Computed values

pseudomorphic Zn overlayer on Pd(110) / RPBE (remark: the same calculation in r2SCAN+rVV10 missed its lab check on wetting; the slab's magnetism may be an artefact) / differential formation energy per atom of monolayer 2 (reference: unstrained bulk metal): 0.10 eV
pseudomorphic V overlayer on Pt(100) / PBEsol (remark: the same calculation in r2SCAN+rVV10 missed its lab check on wetting; a layer relaxed to another structure in this method) / differential formation energy per atom of monolayer 2 (reference: unstrained bulk metal): -0.20 eV / differential formation energy per atom of monolayer 3 (reference: unstrained bulk metal): 0.01 eV
pseudomorphic W overlayer on Pt(110) / r2SCAN+rVV10 (remark: this method missed its lab check on wetting; the program warned about an electronic state; the slab's magnetism may be an artefact) / differential formation energy per atom of monolayer 2 (reference: unstrained bulk metal): 0.58 eV / differential formation energy per atom of monolayer 3 (reference: unstrained bulk metal): 0.37 eV / energy per atom to bury the first monolayer beneath the top substrate layer: -1.16 eV
pseudomorphic Re on bare cubic TaN(100) / r2SCAN+rVV10 (remark: this method missed its lab check on wetting; depends on the slab's thickness, as the crystal is unstable; includes a change of the substrate itself; a form with a torn or sheared substrate is lower; a soft, vacancy-free slab, unlike the real crystal; the slab's layers can slide, which moves energies by 0.2 eV) / differential formation energy per atom of monolayer 2 (reference: unstrained bulk metal): -0.41 eV
pseudomorphic Fe on Ru(0001) / rev-vdW-DF2 (remark: the same calculation in r2SCAN+rVV10 missed its lab check on wetting; a layer relaxed to another structure in this method) / differential formation energy per atom of monolayer 2 (reference: unstrained bulk metal): 0.05 eV / differential formation energy per atom of monolayer 3 (reference: unstrained bulk metal): 0.24 eV
pseudomorphic Fe overlayer on Pt(100) / r2SCAN+rVV10 (remark: this method missed its lab check on wetting; the program warned about an electronic state) / differential formation energy per atom of monolayer 2 (reference: unstrained bulk metal): 0.00 eV / differential formation energy per atom of monolayer 3 (reference: unstrained bulk metal): -0.08 eV
coherently strained Ru film on bare cubic TaN(100) / r2SCAN+rVV10 (remark: this method missed its lab check on wetting; depends on the slab's thickness, as the crystal is unstable; includes a change of the substrate itself; a form with a torn or sheared substrate is lower; a soft, vacancy-free slab, unlike the real crystal; the slab's layers can slide, which moves energies by 0.2 eV) / differential formation energy per atom of monolayer 2 (reference: unstrained bulk metal): 0.75 eV
pseudomorphic Ir overlayer on Au(110) / RPBE (remark: the same calculation in r2SCAN+rVV10 missed its lab check on wetting; two layers have merged into one denser, buckled layer; includes a change of the substrate itself; a form with a torn or sheared substrate is lower) / differential formation energy per atom of monolayer 2 (reference: unstrained bulk metal): 0.12 eV
pseudomorphic V overlayer on Au(110) / rev-vdW-DF2 (remark: the same calculation in r2SCAN+rVV10 missed its lab check on wetting; a layer relaxed to another structure in this method) / differential formation energy per atom of monolayer 2 (reference: unstrained bulk metal): 0.44 eV / differential formation energy per atom of monolayer 3 (reference: unstrained bulk metal): -0.14 eV
coherent epitaxial Nb layer on clean TaC(100) / RPBE (remark: the same calculation in r2SCAN+rVV10 missed its lab check on wetting; a stack has a lower form in a 2×2 cell) / differential formation energy per atom of monolayer 2 (reference: unstrained bulk metal): 0.17 eV / differential formation energy per atom of monolayer 3 (reference: unstrained bulk metal): -0.12 eV
pseudomorphic Os on bare cubic TaN(100) / r2SCAN+rVV10 (remark: this method missed its lab check on wetting; depends on the slab's thickness, as the crystal is unstable; includes a change of the substrate itself; a form with a torn or sheared substrate is lower; a soft, vacancy-free slab, unlike the real crystal; the slab's layers can slide, which moves energies by 0.2 eV) / differential formation energy per atom of monolayer 2 (reference: unstrained bulk metal): 0.80 eV
pseudomorphic Cu on Pt(100) / r2SCAN+rVV10 (remark: this method missed its lab check on wetting; the program warned about an electronic state) / differential formation energy per atom of monolayer 2 (reference: unstrained bulk metal): 0.05 eV / differential formation energy per atom of monolayer 3 (reference: unstrained bulk metal): 0.01 eV
pseudomorphic Cu overlayer on V(110) / r2SCAN+rVV10 (remark: this method missed its lab check on wetting; the slab's magnetism may be an artefact) / differential formation energy per atom of monolayer 2 (reference: unstrained bulk metal): -0.01 eV / differential formation energy per atom of monolayer 3 (reference: unstrained bulk metal): 0.12 eV / energy per atom to bury the first monolayer beneath the top substrate layer: 0.73 eV
pseudomorphic Rh on Mo(100) / PBEsol (remark: the same calculation in r2SCAN+rVV10 missed its lab check on wetting; a stack has a lower form in a 2×2 cell) / differential formation energy per atom of monolayer 2 (reference: unstrained bulk metal): 0.42 eV / differential formation energy per atom of monolayer 3 (reference: unstrained bulk metal): 0.35 eV
pseudomorphic V overlayer on Ni(111) / r2SCAN+rVV10 (remark: this method missed its lab check on wetting; the program warned about an electronic state) / differential formation energy per atom of monolayer 2 (reference: unstrained bulk metal): 0.20 eV / differential formation energy per atom of monolayer 3 (reference: unstrained bulk metal): 0.30 eV / energy per atom to bury the first monolayer beneath the top substrate layer: -0.51 eV
pseudomorphic V overlayer on Al(100) / rev-vdW-DF2 (remark: the same calculation in r2SCAN+rVV10 missed its lab check on wetting; a layer relaxed to another structure in this method) / differential formation energy per atom of monolayer 2 (reference: unstrained bulk metal): -0.16 eV / differential formation energy per atom of monolayer 3 (reference: unstrained bulk metal): -0.01 eV
pseudomorphic Ru on bare ZrN(100) / PBEsol (remark: the same calculation in r2SCAN+rVV10 missed its lab check on wetting; a stack has a lower form in a 2×2 cell) / differential formation energy per atom of monolayer 2 (reference: unstrained bulk metal): 0.30 eV / differential formation energy per atom of monolayer 3 (reference: unstrained bulk metal): 0.33 eV
pseudomorphic Cu overlayer on Ag(110) / RPBE (remark: the same calculation in r2SCAN+rVV10 missed its lab check on wetting; two layers have merged into one denser, buckled layer) / differential formation energy per atom of monolayer 2 (reference: unstrained bulk metal): 0.28 eV / differential formation energy per atom of monolayer 3 (reference: unstrained bulk metal): -0.01 eV
pseudomorphic Nb overlayer on Re(0001) / PBEsol (remark: the same calculation in r2SCAN+rVV10 missed its lab check on wetting; a layer relaxed to another structure in this method) / differential formation energy per atom of monolayer 2 (reference: unstrained bulk metal): 0.27 eV / differential formation energy per atom of monolayer 3 (reference: unstrained bulk metal): 0.26 eV
pseudomorphic Re overlayer on V(110) / r2SCAN+rVV10 (remark: this method missed its lab check on wetting; the slab's magnetism may be an artefact) / differential formation energy per atom of monolayer 2 (reference: unstrained bulk metal): 0.50 eV / differential formation energy per atom of monolayer 3 (reference: unstrained bulk metal): 0.28 eV / energy per atom to bury the first monolayer beneath the top substrate layer: -0.19 eV
pseudomorphic Ru on Ni(111) / PBEsol (remark: the same calculation in r2SCAN+rVV10 missed its lab check on wetting; the program warned about an electronic state) / differential formation energy per atom of monolayer 2 (reference: unstrained bulk metal): 0.68 eV / differential formation energy per atom of monolayer 3 (reference: unstrained bulk metal): 0.74 eV / energy per atom to bury the first monolayer beneath the top substrate layer: 0.00 eV
pseudomorphic Co overlayer on Fe(110) / rev-vdW-DF2 (remark: the same calculation in r2SCAN+rVV10 missed its lab check on wetting; a layer relaxed to another structure in this method) / differential formation energy per atom of monolayer 2 (reference: unstrained bulk metal): 0.10 eV / differential formation energy per atom of monolayer 3 (reference: unstrained bulk metal): 0.08 eV
pseudomorphic Ta overlayer on Au(100) / rev-vdW-DF2 (remark: the same calculation in r2SCAN+rVV10 missed its lab check on wetting; a layer relaxed to another structure in this method) / differential formation energy per atom of monolayer 2 (reference: unstrained bulk metal): -0.40 eV / differential formation energy per atom of monolayer 3 (reference: unstrained bulk metal): 0.26 eV